Q: What does rev-vdW-DF2 give for cubic germanium(II) telluride?
A: The enthalpy of formation is -0.09 eV/atom.
Measurements on GeTe (R3m) find a formation enthalpy of -7.8 kcal/mol, or -0.169 eV/atom (298 K).

Task: estimate the r²SCAN result for Na₂H₂SeS (Pmc2₁).
Answer: enthalpy of formation -0.75 eV/atom

Task: estimate the r2SCAN+rVV10 result for actinium oxybromide (AcOBr) (P4/nmm).
Answer: enthalpy of formation -3.35 eV/atom

Q: What does r²SCAN give for Li₄Pd₂HF (P6̄m2)?
A: The net spin moment is 0.00 Bohr magnetons per atom.

Q: What does r²SCAN give for thallic fluoride (TlF₃) (R3̄c)?
A: The enthalpy of formation is -1.95 eV/atom.
In experiments on TlF3 (orthorhombic, Pnma), the formation enthalpy is -573 kJ/mol.

Task: estimate the r²SCAN result for BaCdO₂ (Pnma).
Answer: density 6.91 g/cm^3, formation energy ΔE_cp relative to the most competing phases -22 meV atom⁻¹ and cohesion energy 4.25 eV/atom

Task: estimate the GGA-PBEsol result for Cd₂GeS₄ (I4̄2m).
Answer: maximum longitudinal piezoelectric stress coefficient 0.26 C/m², maximum longitudinal piezoelectric coefficient d_33 6.7 pC/N, maximum piezoelectric voltage constant g_33 78.9 mV m/N, maximum shear piezoelectric coefficient 19.6 pC/N, hydrostatic charge constant (d_h) 0.0 pC/N and maximum electromechanical coupling coefficient k_t² 1.3 %

Task: estimate the r²SCAN result for Ti₃Rh₅ (Pbam).
Answer: rms Fermi velocity 3.19 10⁵ m/s

Q: What does a learned potential, on a structure that the potential relaxed and DFT didn't give for Ba₂Bi₆Te₃ (C2/m)?
A: The V_MLIP (MLIP-relaxed geometry, not DFT-relaxed) is 38.19 Å³/atom, the energy of formation ΔE_f from a machine-learned interatomic potential at the geometry optimized with that potential rather than DFT is -0.715 eV/atom and the MLIP energy above competing phases (MLIP-relaxed structure, no DFT relaxation) is 80 meV atom⁻¹.

Task: estimate the GGA-PBEsol result for Mg9NiCu8Sn9 (P31m).
Answer: density 5.91 g/cm^3 and DOS at the Fermi level 0.36 per eV per atom

Task: estimate the phonons alone in PBEsol, at 300 K result for LaZrN₂ (P6₃/mmc).
Answer: electron λ_mfp(300 K) 7.8 nm

Q: What does a calculation of effective masses (r2SCAN on HSE06's structure, without spin-orbit coupling) give for Hf2N2S (P-3m1)?
A: The ⟨m_h*⟩ is 0.48 m_e, the electron effective mass for density of states calculations is 0.74 m_e, the effective electron mass m_n* in the direction of lowest mass is 0.37 m_e, the m*_e along the heaviest axis is 0.78 m_e, the interband spacing to the next-higher band at the electron band edge is 2.20 eV and the hole density-of-states effective mass is 0.47 m_e.

Q: What does G0W0 from r2SCAN (with r2SCAN's spin-orbit coupling added) give for mercury(I) tungstate (Hg₂WO₄) (C2/c)?
A: The computed min. direct gap (G0W0, incl. SOC) is 3.13 eV and the smallest vertical gap minus band gap by single-shot GW including spin-orbit effects is 0.13 eV.

Q: What does GGA-PBEsol give for HgCdPb₃ (I4mm)?
A: The logarithmic average phonon frequency ω_log is 4.1 meV, the London penetration depth λ_L in the clean limit is 39 nm, the superconducting coherence length in the clean limit is 184 nm, the superconducting gap anisotropy on the Fermi surface is 29 %, the λ⟨ω²⟩ is 36 meV² and the thermodynamic critical field μ₀H_c(T = 0 K) is 32 mT.

Task: estimate the r2SCAN+rVV10 result for zinc phosphorus triselenide (Zn₂P₂Se₆) (R3̄) (remark: or more).
Answer: hole effective mass in the heaviest direction 50 m_e

Q: What does r²SCAN give for K₃GaO₃ (C2/m)?
A: The enthalpy of formation is -1.78 eV/atom.